{"compound": "tetragonal RhIrMo2", "space_group": "P4/mmm", "method": "GGA-PBEsol", "lowest zone-center optical phonon frequency (negative if imaginary) [cm^-1]": 125.9, "phonon contribution to the basal-plane electrical resistivity at 300 K [micro-ohm cm]": 6.707, "phonon-limited resistivity along the c axis at 300 K [micro-ohm cm]": 6.588, "electron-phonon coupling parameter": 0.341, "electron MFP at 300 K [nm]": 13.16}
{"compound": "AlB2-type YSi2", "system": "+1.6% uniaxial strain along [0001], other dimensions held", "method": "r²SCAN", "lowest zone-center optical phonon frequency (negative if imaginary) [cm^-1]": 117.4}
{"compound": "Heusler InNi2Mg", "method": "GGA-PBEsol", "lowest zone-center optical phonon frequency (negative if imaginary) [cm^-1]": 137.6}
{"compound": "rhombohedral PtLa2Te", "space_group": "R-3m", "method": "r²SCAN", "lowest zone-center optical phonon frequency (negative if imaginary) [cm^-1]": 69.57}
{"compound": "TaO", "space_group": "R-3m", "system": "at 8 GPa", "method": "GGA-PBEsol", "lowest zone-center optical phonon frequency (negative if imaginary) [cm^-1]": 205.9}
{"compound": "Al3BN2P2", "space_group": "Pm", "method": "GGA-PBEsol", "lowest zone-center optical phonon frequency (negative if imaginary) [cm^-1]": 112.7}
{"compound": "rhombohedral CuIrBa2", "space_group": "R3m", "system": "+1.5% biaxial strain in the (0001) plane", "method": "GGA-PBEsol", "lowest zone-center optical phonon frequency (negative if imaginary) [cm^-1]": 57.49}
{"compound": "Mg2Cd2HgTe5", "space_group": "R3m", "system": "at 4.5 GPa", "method": "HSE", "lowest zone-center optical phonon frequency (negative if imaginary) [cm^-1]": 16.24}
{"compound": "trigonal Zn2AgNi2Ca", "space_group": "P-3m1", "system": "on the lattice of CaAu2AgZn2", "method": "HSE03", "lowest zone-center optical phonon frequency (negative if imaginary) [cm^-1]": 55.15}
{"compound": "tetragonal CdCaK2Sb2", "space_group": "P-4m2", "system": "+1.2% uniaxial strain along [100]", "method": "PET-MAD-S 1.6 (machine-learned potential)", "lowest zone-center optical phonon frequency (negative if imaginary) [cm^-1]": 69.06}
{"compound": "rhombohedral RbBrF2", "space_group": "R-3m", "system": "-2.25% biaxial strain in the (0001) plane, other dimensions held", "method": "r²SCAN", "lowest zone-center optical phonon frequency (negative if imaginary) [cm^-1]": 72.05, "average ε∞": 2.162, "direction-averaged n(0)": 1.470, "double refraction (ne − no)": 0.206}
{"compound": "φ-AgIn2", "space_group": "I4/mcm", "system": "-4.5% biaxial strain in the (110) plane, other dimensions held", "method": "r²SCAN", "lowest zone-center optical phonon frequency (negative if imaginary) [cm^-1]": 51.26}